Within PBEsol, ThSb2 (space group P4/nmm) (+1.5% biaxial strain in the (110) plane) is found to have a unit cell dimension a of 4.383 Å, a cell parameter along the c axis of 9.134 Å, a crystallographic density Dx of 9.002 g cm⁻³, a mean nearest-neighbor separation of 3.135 Å, a min. Sb–1NN distance of 3.065 Å and a distance from Sb to its farthest first-shell neighbor of 3.344 Å. Experimentally, unstrained ThSb2 (C38, P4/nmm) has a = 4.34, c = 9.15 Å. Within PBE+D3(BJ), AuSbPCl (space group P3m1, trigonal) is found to have a unit cell dimension a of 3.580 Å, a cell parameter along the c axis of 17.25 Å, a crystallographic density Dx of 6.682 g cm⁻³ and a mean nearest-neighbor separation of 2.461 Å.